crystal, space group, functional, valence-band separation E_v1 − E_v2 [eV]
orthorhombic Zr₂N₂Te, Immm, r2SCAN, 2.04